DFT results

Q: What does r2SCAN+rVV10 give for the (211) surface of BiNiTe (space group P213) (no spin)?
A: The surface formation energy is 0.8 J m⁻².

Task: estimate the r2SCAN+rVV10 result for the (11-26) surface of InSnTe2 (space group R-3m).
Answer: surface formation energy 0.4 J m⁻²

Q: What does r2SCAN+rVV10 give for the (213) surface of chalcopyrite ZnSnAs2 (space group I-42d)?
A: The surface formation energy is 0.9 J m⁻².

Q: What does r²SCAN give for a Cu5Pd4Sb(01-1) slab (space group P-1, no. 2)?
A: The surface formation energy is 1.3 J m⁻².

Task: estimate the r2SCAN+rVV10 result for the (001) surface of DyAlO3 (space group Pnma).
Answer: surface formation energy 2.1 J m⁻²

Task: estimate the r²SCAN result for an Os3Ge7(110) slab (space group Im-3m, no. 229).
Answer: surface formation energy 1.4 J m⁻²

Task: estimate the r²SCAN result for a ZnNi3B2(11-3) slab (space group C2/m, no. 12) (ISPIN = 1).
Answer: surface formation energy 1.9 J m⁻²

Task: estimate the r2SCAN+rVV10 result for an AlHg2CuTe4(110) slab (space group Pmn2_1, no. 31).
Answer: surface formation energy 0.3 J m⁻²

Q: What does r²SCAN give for the (331) surface of ScHfRh2 (space group Fm-3m)?
A: The surface formation energy is 1.7 J m⁻².

Task: estimate the r²SCAN result for the (301) surface of Ta2Au (space group P42/mnm).
Answer: surface formation energy 2.4 J m⁻²

Task: estimate the r2SCAN+rVV10 result for a CdBaO2(011) slab (space group Pnma, no. 62).
Answer: surface formation energy 1.1 J m⁻²

Q: What does r²SCAN give for an orthorhombic Y3Ge5(021) slab?
A: The surface formation energy is 0.9 J m⁻².

Task: estimate the r²SCAN result for a calcite-type vanadium borate(10-14) slab.
Answer: surface formation energy 1.0 J m⁻²

Task: estimate the r²SCAN result for a V2Cr2MgSe8(001) slab (space group Imm2, no. 44) (remark: may be polar).
Answer: surface formation energy 0.3 J m⁻²

Q: What does GGA-PBEsol give for a Nb3InO9(102) slab (space group P2_1, no. 4)?
A: The surface formation energy is 0.7 J m⁻².

Task: estimate the r²SCAN result for a GaV2TiC2(10-10) slab (space group P6_3/mmc, no. 194).
Answer: surface formation energy 2.1 J m⁻²

Q: What does r2SCAN+rVV10 give for a LaTlI(0001) slab (space group R-3m, no. 166)?
A: The surface formation energy is 0.1 J m⁻².

Task: estimate the r²SCAN result for the (11-1) surface of Pr2Dy3Si4 (space group P21/c).
Answer: surface formation energy 1.3 J m⁻²

Task: estimate the r²SCAN result for a CuNiZr4(101) slab (space group I422, no. 97) (ISPIN = 1).
Answer: surface formation energy 1.8 J m⁻²

Task: estimate the r²SCAN result for the (104) surface of Cu2S (space group P43212).
Answer: surface formation energy 0.5 J m⁻²

Task: estimate the r²SCAN result for a CsCl-type AlSc(100) slab.
Answer: surface formation energy 1.6 J m⁻²

Task: estimate the r2SCAN+rVV10 result for an In2GeS(211) slab (space group I-42d, no. 122).
Answer: surface formation energy 0.7 J m⁻²

Q: What does r²SCAN give for the (112) surface of Li2SrBi2 (space group P4/nmm)?
A: The surface formation energy is 0.5 J m⁻².

Q: What does r2SCAN+rVV10 give for a MgLi2GeTe4(114) slab (space group I-4, no. 82) (remark: may be polar)?
A: The surface formation energy is 0.5 J m⁻².

Q: What does r²SCAN give for the (10-10) surface of Nb3Mo3AlSn (space group R3)?
A: The surface formation energy is 2.5 J m⁻².

Q: What does r²SCAN give for the (111) surface of Sr2TbRuO6 (space group P21/c)?
A: The surface formation energy is 1.2 J m⁻².

Q: What does r²SCAN give for a Cd3Au2(211) slab (space group I4/mmm, no. 139) (remark: perhaps lowered by a distortion)?
A: The surface formation energy is 0.7 J m⁻².

Task: estimate the r²SCAN result for the (0001) surface of Ta3AlB8 (space group P6/mmm).
Answer: surface formation energy 1.1 J m⁻²

Q: What does r²SCAN give for the (20-1) surface of AgGe3Te4 (space group Pm)?
A: The surface formation energy is 0.3 J m⁻².

Q: What does r2SCAN+rVV10 give for the (0001) surface of Si2Te3 (space group P-31m)?
A: The surface formation energy is 0.2 J m⁻².

Task: estimate the r2SCAN+rVV10 result for a PbLiP3O9(01-1) slab (space group P-1, no. 2).
Answer: surface formation energy 0.4 J m⁻²

Q: What does r2SCAN+rVV10 give for a Ga2TeSe2(211) slab (space group I4_1md, no. 109) (remark: may be polar)?
A: The surface formation energy is 0.6 J m⁻².